Simulation summary

With DFT (PBEsol), we obtain for a (110)-oriented film of CrZn$_4$ (~13 Å slab cut parallel to the {210} planes of the cubic parent structure) a lattice constant a of 3.914 Å, a lattice constant b of 8.416 Å, a mean distance to the nearest neighbour of 2.586 Å and a height between the outermost atoms of 11.35 Å.

With r2SCAN+SOC, we obtain for a Sn-for-Mg substitution (12-fold site) in Al$_2$BaMg$_6$ [P4/mmm] (1 in every 48 substituted) (remark: doubtful: it includes the strain energy of another functional's geometry) a substitution energy of -0.57 eV.

With r2SCAN+D3(BJ), we obtain for a two-dimensional crystal of AsNi$_5$Te$_2$ [I4/mmm] (1L nanosheet) a density of states within about 0.2 eV of the Fermi level of 0.676 states/eV per atom.

Calculations on Zr6C5 [C2/m] with DFT (PBEsol) (remark: without LO-TO splitting) yield a top optical phonon of 639 cm⁻¹.

Calculations on ordered Zr$_{2.5}$Ti$_{0.5}$Si$_2$ [P4/m] with PET-OMAD-S (machine-learned potential) yield an energy of formation of -0.94 eV per atom.

With r2SCAN+rVV10, we obtain for Ge$_2$NiPd$_2$V [P2$_1$/m] a density of states within about 0.4 eV of the Fermi level of 0.589 states/eV per atom.

Calculations on an Ag-for-Zn substitution in N$_6$Zn [P1] (1 in every 4 substituted) with HISS yield a calculated widest gap near the Fermi level of 3.716 eV, a calculated gap between filled and empty levels of 1.651 eV, a net spin moment of the cell of 1 μB and a largest spin moment on one atom of 0.427 μB.

With HISS, we obtain for a neutral vacancy on the Y sublattice in Al$_2$Ga$_3$Y [P-3m1] (36-atom host supercell) (remark: doubtful) a density of states within about 0.4 eV of the Fermi level of 0.326 states/eV per atom.

Calculations on a neutral vacancy on the Ni sublattice in Ni$_4$Pt [I4/m] (30-atom host supercell) with DFT (PBEsol) yield a density of states within about 0.4 eV of the Fermi level of 1.489 states/eV per atom, a spin polarisation near the Fermi level of -52.13 %, a net spin moment of the cell of 16.81 μB and a largest spin moment on one atom of 0.709 μB.

Calculations on TaW2Mo [Fm-3m] with EAM (force field) yield a bulk modulus of 265 GPa.

With DFT (r2SCAN), we obtain for Y4PtGa3 [P1] a density of states within about 0.4 eV of the Fermi level of 0.693 states/eV per atom.

With EAM (force field), we obtain for Pd$_5$Pt [P-6m2] (remark: without LO-TO splitting) a top optical phonon of 200 cm⁻¹.

With hybrid DFT (HSE06), we obtain for a (110)-oriented film of AgAuGaSc (around 9 angstroms thick, outermost silver swapped out for lithium) (remark: doubtful: the average over energy may be far from the value at the Fermi level itself, and can even change the other way) a density of states within about 0.2 eV of the Fermi level of 0.282 states/eV per atom.

Calculations on the (100) surface of Ag3PTe4 [Pmn21] (8.7 Å film) with DFT (PBEsol) yield an electron affinity of 3.77 eV.

Calculations on a two-dimensional crystal of Se$_6$Sn$_2$Ta [C2/m] (1L nanosheet) with MS-PBEl (remark: doubtful: it includes the strain energy of another functional's geometry) yield an energy of formation of -0.44 eV per atom.

Calculations on LaPdSi [P63/mmc] with r2SCAN+rVV10+SOC yield a volume of 22.3 Å³ per atom.